Simulation summary

| Compound | Symmetry | Case | Theory | Result | measured |
|---|---|---|---|---|---|
| monoclinic PtSi4Zr4 | C2/m | (112) face | r2SCAN | work function Φ 4.23 eV | - |
| trigonal Au3FSe | P3m1 | - | r2SCAN+rVV10 | formation energy -0.04 eV atom⁻¹ | - |
| orthorhombic CHBNF3 | Pnma | - | GW (G₀W₀@r2SCAN) | calculated band gap 12.80 eV | - |
| tetragonal Al2S3 | I-42d | start: HSE06 | GW (G₀W₀@HSE06) | calculated band gap 6.76 eV | Al2S3 (P61): band gap 4.1 eV |
| trigonal Cu5K3Te4 | P-3m1 | - | optB86b-vdW | mean atomic volume 28.4 Å^3/atom | - |
| monoclinic As2Ti5 | P21/m | - | r2SCAN+rVV10 | largest atomic magnetic moment 0.42 Bohr magnetons; μ0M 0.00 T; absolute spin polarisation at the Fermi level 0.00 % | - |
| triclinic CuHfO5V | P1 | - | r2SCAN | mean atomic volume 10.6 Å^3/atom | - |
| rhombohedral H2Hf2MgN6Ta2 | R-3m | - | r2SCAN | net magnetization 0.00 μB/atom | - |
| cubic CoTiW2 | Fm-3m | - | PBEsol | shear modulus μ 79 GPa; Young's modulus (Y) 215 GPa | - |
| Ti2WO7 | P1 | - | r2SCAN+rVV10 | mean atomic volume 12.4 Å^3/atom | - |
| hexagonal CoIr3LaNi | P-6m2 | (10-11) face | r2SCAN | surface energy σ 2.13 J m-2 | - |
| Y6CrGe | Amm2 | - | r2SCAN | net magnetization 0.00 μB/atom | - |
| Rb3Cd4P2F5 | I4/mmm | - | r2SCAN | shear modulus μ 29 GPa; Young's modulus (Y) 75 GPa | - |
| monoclinic BaCr2S5Sn | C2/m | - | r2SCAN | formation energy -1.16 eV atom⁻¹ | - |
| orthorhombic MnC6O2N10H8 | Aea2 | - | r2SCAN+rVV10 | bulk modulus B0 32 GPa | - |
| orthorhombic O5V2 | Imm2 | - | r2SCAN | net magnetization 0.00 μB/atom | - |